Calculated properties

HSE06+SOC run on PbPtF₆ (R-3m, rhombohedral), positive charge carriers (holes) finished: Seebeck coefficient at 600 K and a carrier concentration of 1e+18 cm⁻³ = 776 uV/K, Seebeck coefficient at 600 K and a carrier concentration of 1e+19 cm⁻³ = 578 uV/K, Seebeck coefficient at 600 K and a carrier concentration of 1e+20 cm⁻³ = 379 uV/K, Seebeck coefficient at 600 K and a carrier concentration of 1e+21 cm⁻³ = 178 uV/K
r²SCAN+SOC run on MgZrPt2Sb2 (I-42d), holes (remark: The undoped crystal's own electrons and holes change the coefficient by 10 μV/K or more up to 10¹⁹ per cm³ at 600 K and up to 10¹⁹ at 900 K, and the second set's often at heavier doping and lower temperature too. Those values hang on the gap, and on giving electrons and holes the same relaxation time. HSE06 gives these bands a gap of 0.46 eV) finished: Seebeck coefficient at 600 K and a carrier concentration of 1e+18 cm⁻³ = 133 uV/K, Seebeck coefficient at 600 K and a carrier concentration of 1e+19 cm⁻³ = 278 uV/K, Seebeck coefficient at 600 K and a carrier concentration of 1e+20 cm⁻³ = 152 uV/K, Seebeck coefficient at 600 K and a carrier concentration of 1e+21 cm⁻³ = 59 uV/K
HSE06+SOC run on BaAl₂Sb₂O₇ (R32, rhombohedral), positive charge carriers (holes) finished: Seebeck coefficient at 600 K and a carrier concentration of 1e+18 cm⁻³ = 694 uV/K, Seebeck coefficient at 600 K and a carrier concentration of 1e+19 cm⁻³ = 496 uV/K, Seebeck coefficient at 600 K and a carrier concentration of 1e+20 cm⁻³ = 301 uV/K, Seebeck coefficient at 600 K and a carrier concentration of 1e+21 cm⁻³ = 130 uV/K
r²SCAN+SOC run on KTlO (C2/m, monoclinic), positive charge carriers (holes) finished: Seebeck coefficient at 600 K and a carrier concentration of 1e+18 cm⁻³ = 720 uV/K, Seebeck coefficient at 600 K and a carrier concentration of 1e+19 cm⁻³ = 522 uV/K, Seebeck coefficient at 600 K and a carrier concentration of 1e+20 cm⁻³ = 326 uV/K, Seebeck coefficient at 600 K and a carrier concentration of 1e+21 cm⁻³ = 145 uV/K
r²SCAN+SOC run on ordered Hf₀.₅Ti₀.₅O₂ (Cmmm, orthorhombic), electron carriers finished: Seebeck coefficient at 600 K and a carrier concentration of 1e+18 cm⁻³ = -744 uV/K, Seebeck coefficient at 600 K and a carrier concentration of 1e+19 cm⁻³ = -546 uV/K, Seebeck coefficient at 600 K and a carrier concentration of 1e+20 cm⁻³ = -354 uV/K, Seebeck coefficient at 600 K and a carrier concentration of 1e+21 cm⁻³ = -180 uV/K
r²SCAN+SOC run on Ba₂Cu₂ThS₅ (C2/m, monoclinic), positive charge carriers (holes) (remark: The undoped crystal's own electrons and holes change the coefficient by 10 μV/K or more up to 10¹⁸ per cm³ at 900 K, and the second set's often at heavier doping and lower temperature too. Those values hang on the gap, and on giving electrons and holes the same relaxation time. r2SCAN usually makes a gap too narrow. HSE06 gives these bands a gap of 1.72 eV) finished: Seebeck coefficient at 600 K and a carrier concentration of 1e+18 cm⁻³ = 692 uV/K, Seebeck coefficient at 600 K and a carrier concentration of 1e+19 cm⁻³ = 494 uV/K, Seebeck coefficient at 600 K and a carrier concentration of 1e+20 cm⁻³ = 302 uV/K, Seebeck coefficient at 600 K and a carrier concentration of 1e+21 cm⁻³ = 133 uV/K
HSE06+SOC run on Ca₃Ga₃SbSi₂O₁₄ (P321, trigonal), positive charge carriers (holes) (remark: The holes are so heavy that they may hop rather than move in bands, which the calculation assumes) finished: Seebeck coefficient at 600 K and a carrier concentration of 1e+18 cm⁻³ = 848 uV/K, Seebeck coefficient at 600 K and a carrier concentration of 1e+19 cm⁻³ = 649 uV/K, Seebeck coefficient at 600 K and a carrier concentration of 1e+20 cm⁻³ = 451 uV/K, Seebeck coefficient at 600 K and a carrier concentration of 1e+21 cm⁻³ = 253 uV/K
HSE06+SOC run on pyrite-type MgSe2 (Pa-3), electrons finished: Seebeck coefficient at 600 K and a carrier concentration of 1e+18 cm⁻³ = -709 uV/K, Seebeck coefficient at 600 K and a carrier concentration of 1e+19 cm⁻³ = -511 uV/K, Seebeck coefficient at 600 K and a carrier concentration of 1e+20 cm⁻³ = -315 uV/K, Seebeck coefficient at 600 K and a carrier concentration of 1e+21 cm⁻³ = -136 uV/K